DFT results

compound; symmetry; case; expt.; theory; calculated smallest direct gap [eV]
AgInS2; P-4m2; -; AgInS2 (chalcopyrite, I-42d): band gap = 1.88 eV (300 K, direct); HSEsol; 1.239
BaYF5; P4/mmm; -1.5% biaxial strain in the (001) plane; -; TASK; 8.662
Cu3TaSe3Te; R3m; -; -; DD-RSH-CAM; 3.131
SrS; R3m; -; SrS (phase not stated): smallest direct gap = 4.83 eV (2 K, at X); vdW-DF-cx; 2.975